formula & symmetry & case & functional & result \\
\hline
ScPdSn & P-62m, No. 189 & -2% uniaxial strain parallel to [0001] & v2-sregTM & electronic density of states near the Fermi level (within about 0.2 eV) 0.385 states/eV per atom \\
VPd₇ & Fm-3m, No. 225 & - & HSE06 & electronic density of states near the Fermi level (within about 0.2 eV) 0.549 states/eV per atom; spin polarization ratio near the Fermi energy 61.92 %; largest atomic spin magnetic moment 2.384 μ_B \\
Cd3Y4Fe2 & P2/m & on the lattice of Mg3Y4Fe2 & LDA & electronic density of states near the Fermi level (within about 0.2 eV) 1.062 states/eV per atom; spin polarization ratio near the Fermi energy -24.52 %; largest atomic spin magnetic moment 1.609 μ_B \\
Au₂Ag₃ & Immm, No. 71 & +5.4% shear, axes [010] and [100] & SCAN+rVV10 & electronic density of states near the Fermi level (within about 0.2 eV) 0.238 states/eV per atom \\
AuCu₂S₂ & I4/mmm, No. 139 & - & r2SCAN+D3(BJ) & electronic density of states near the Fermi level (within about 0.2 eV) 0.193 states/eV per atom \\
Fe₂CoAlC & P4/mmm, No. 123 & - & LDA & electronic density of states near the Fermi level (within about 0.2 eV) 0.953 states/eV per atom; spin polarization ratio near the Fermi energy -10.53 %; largest atomic spin magnetic moment 0.242 μ_B \\
NiGaSe₂ & P-4m2, No. 115 & 6 GPa & r2SCAN & electronic density of states near the Fermi level (within about 0.2 eV) 0.615 states/eV per atom; avg. Fermi velocity vF 3.148 10⁵ m/s \\
uranium trisilicide & Pm-3m, No. 221 & +1.5% biaxial strain parallel to (001), zero out-of-plane strain & PBEsol & electronic density of states near the Fermi level (within about 0.2 eV) 0.806 states/eV per atom; avg. Fermi velocity vF 4.188 10⁵ m/s; total energy per atom referenced to zero strain 7.505 meV per atom; avg. in-plane stress (+ = tension) 4.842 GPa \\